When Rb2MnSnS4 [No. 121] is calculated with r²SCAN, the formation energy per atom is -1.12 eV per atom.
When EuCo2P2 [No. 139] is calculated with r²SCAN (remark: doubtful: it relaxed to a cell whose proportions differ from the given one's by over 8%), the magnetic moment is 1.64 μB/atom.
When Sn2GeSe6 [R-3] is calculated with vdW-DF2, the mean atomic volume is 28.6 Å3/atom.
When GaAl5N5P [No. 156] is calculated with r²SCAN, the density of electronic states g(E) within roughly 0.4 eV on either side of the Fermi level is 0.075 states/eV per atom.